Computed values

At the r²SCAN+rVV10 level, parallel-aligned 2L GaS under interlayer sliding from AbbA-BccB to AbbA-CaaC stacking (biaxial strain ε = +4%, site order: bottom to top, uppercase = anion) (remark: this method missed its lab check) shows a width of a shear domain wall (Frenkel-Kontorova model) of 3.86 nm.
According to LDA, a bilayer of GaSe-type GaInTe2 (Te-In-Ga-Te from the bottom) on GaSe-type GaInTe2 (Te-Ga-In-Te from the bottom) sliding from AbbA BccB to AbbA CaaC stacking (stacking written from the bottom layer up, anion sites capitalized) (remark: the same calculation in r2SCAN+rVV10 missed its lab check) has a width of a shear domain wall (Frenkel-Kontorova model) of 3.38 nm.
At the optB86b-vdW level, MoSSe (S-Mo-Se upward) sliding atop MoSSe (Se-Mo-S upward) from AbA BcB to AbA CaC stacking (compressed along the stacking direction at 1 GPa, stacking written bottom first, anions in caps) (remark: the same calculation in r2SCAN+rVV10 missed its lab check; sensitive to the choice of valence shells) shows a width of a shear domain wall (Frenkel-Kontorova model) of 3.22 nm.